Calculated properties

crystal & space group & functional & remark & result \\
\hline
Y$_{8}$SnBi$_{3}$Te$_{4}$ & R-3m, no. 166 & r2SCAN+rVV10 & - & resistivity times mean free path along worst axis 23.5 ×10⁻¹⁶ Ω m² \\
Sc$_{4}$RuRh & P4/mmm, no. 123 & r2SCAN & - & volume 20 Å³/atom \\
Ca2VO3 & Immm & r2SCAN+U & - & electrons per atom (filled shells, V 3d) 3.5; band centre from the valence band top (filled shells, V 3d) -1.07 eV; electrons per atom (filled shells, O 2p) 5.3; band centre from the valence band top (filled shells, O 2p) -3.85 eV \\
U$_{3}$Fe$_{2}$Si$_{7}$ & Cmmm, no. 65 & r2SCAN & - & states at the Fermi level per eV per atom of its element (U 6d) 0.22; states at the Fermi level per eV per atom of its element (U 5f) 0.86; states at the Fermi level per eV per atom of its element (Fe 3d) 0.45; states at the Fermi level per eV per atom of its element (Si 3p) 0.070 \\
NiV$_{2}$Te$_{6}$ & C2/m, no. 12 & r2SCAN+rVV10 & - & plasma frequency 1.81 eV; rms Fermi velocity 3.11 ×10⁵ m/s; resistivity times mean free path 50.7 ×10⁻¹⁶ Ω m²; lowest plasma frequency 0.77 eV; highest plasma frequency 2.84 eV; resistivity times mean free path along best axis 22.2 ×10⁻¹⁶ Ω m² \\
CaGe3Se4 & Pm & HSE06 & - & calculated least direct gap 1.01 eV; calculated band gap with spin-orbit coupling 0.96 eV \\
PaOCl & R-3m, no. 166 & HSE06 & - & sizes of the largest moments within atomic spheres (Pa) 0.79 μB \\
SrEu2UO6 & P21/c & r2SCAN & - & calculated whole band gap of the insulating spin 4.07 eV \\
KUS$_{2}$ & R-3m, no. 166 & r2SCAN+rVV10 & - & volume 27 Å³/atom \\
Y$_{8}$FeGa$_{2}$ & C2/m, no. 12 & r2SCAN & - & mean Bader basin volume (Y) 22.4 Å³; mean Bader basin volume (Fe) 39.7 Å³; mean Bader basin volume (Ga) 38.4 Å³ \\
Cs2TiBr4Cl2 & C2/m & r2SCAN+rVV10 shifted to the HSE06 gap & - & onset of direct absorption at 1 per μm 2.94 eV; calculated onset above band gap 0.19 eV; onset of direct absorption at 10 per μm 3.02 eV; direct absorption at 589 nm 0.00 per μm; efficiency of an ideal solar cell 0.5 μm thick by direct absorption 5.6 % \\
Ti2InSb3 & P-4m2 & r2SCAN & metallic, and in good metals electrons carry most of the heat & electronic thermal conductivity by Wiedemann Franz at 300 K 14 W/(m K); bulk over shear modulus 1.69; longitudinal sound speed 4.63 km/s; transverse sound speed 2.66 km/s; mean sound speed 2.95 km/s; Debye temperature 314 K; minimum lattice thermal conductivity 0.71 W/(m K) \\
RbYBe2Cl8 & R-3 & r2SCAN+rVV10 & - & electron mass (in the ab plane) 2.5 m_e; electron mass (along c) 23 m_e \\
Ag$_{4}$AuZn$_{2}$ & Pbam, no. 55 & r2SCAN & - & electrons per atom (filled shells, Ag 4d) 9.9; band centre from the Fermi level (filled shells, Ag 4d) -4.89 eV; electrons per atom (filled shells, Au 5d) 9.8; band centre from the Fermi level (filled shells, Au 5d) -4.60 eV; electrons per atom (filled shells, Zn 3d) 10; band centre from the Fermi level (filled shells, Zn 3d) -7.77 eV \\
BaMgPd & P4/nmm, no. 129 & r2SCAN & - & states at the Fermi level per eV per atom of its element (Ba 5d) 0.40; states at the Fermi level per eV per atom of its element (Pd 4d) 0.067 \\
FrEuI$_{3}$ & Cmcm, no. 63 & r2SCAN+rVV10 & - & nearest neighbours (Eu–I) 3.21 Å; nearest neighbours (Fr–I) 3.93 Å \\
Sr2NiRuO6 & I4/m & r2SCAN+U & - & absorption of a small sphere in water (400 to 700 nm) 19 μm²/μm³; absorption of a small sphere in water (700 to 1350 nm) 2.0 μm²/μm³ \\
Tl$_{5}$Se$_{2}$Br & I4/mcm, no. 140 & r2SCAN+rVV10 & - & bulk modulus 28 GPa \\
Na$_{3}$Mg$_{2}$CoO$_{6}$ & C2/m, no. 12 & r2SCAN+U & - & distance to the next valence band of its spin 0.00 eV \\
Ti$_{5}$Ge & Cmmm, no. 65 & r2SCAN & - & volume 17 Å³/atom \\
Sc12Ni6Au & Im-3 & r2SCAN & - & shear modulus 28.2 GPa; Young's modulus 75.9 GPa; Poisson ratio 0.35; density 5.07 g/cm³; hydrostatic bulk modulus 83.0 GPa; universal anisotropy index 0.00 \\
YCrTiO$_{6}$ & Cc, no. 9 & HSE06 & - & sizes of the largest moments within atomic spheres (Cr) 0.92 μB \\
Rb2PbCl4 & Pbam & r2SCAN+rVV10 & - & mean Bader charge (Rb) 0.86 e; mean Bader charge (Pb) 1.33 e; mean Bader charge (Cl) -0.76 e \\
CaYAsS & R3m, no. 160 & r2SCAN & - & distance to the next valence band 0.00 eV \\